Calculated properties

| Crystal | Symmetry | Case | Functional | Calculated band gap [eV] | experimental value |
|---|---|---|---|---|---|
| MgCd5S6 | R3 | on the lattice of MgCd5Se6 | HISS+SOC | 2.6 | - |
| HfPd₂ | P6/mmm | - | PBEsol | 0.0 | - |
| CsRbIn₂Br₆ | Cm | - | optB86b-vdW | 2.6 | - |
| MgHgS2 | Pmn21 | on the lattice of MgHgSe2 | LDA | 1.1 | - |
| MoN | P63/mmc | +2.4% biaxial strain in the (11-20) plane, other dimensions held | r²SCAN+SOC | 0.0 | unstrained MoN (phase not stated): band gap = 0 eV (a metal, no gap) |
| Ba₂Al₃GaO₈ | P1 | - | HSE06 | 5.6 | - |
| Ga₅As₃Sb₂ | R3m | - | HSE06 | 0.2 | GaAs0.6Sb0.4 (alloy, F-43m): band gap = 0.95 eV (298 K, E0 transition; flash-evaporated films and bulk samples, optical measurement) |
| CsCl-type NiMn | - | - | HSE06 | 0.0 | NiMn (L1_0, P4/mmm): band gap = 0 eV (a metal, no gap) |